First-principles data

Q: What does DD-r²SCANH with spin-orbit coupling give for monoclinic Na2AgSbS3 (Cm)?
A: The calculated bandgap energy is 3.3 eV.

Q: What does PBEsol give for monoclinic LuZr3S6 (C2/m)?
A: The net magnetization is 0.0 μB per atom.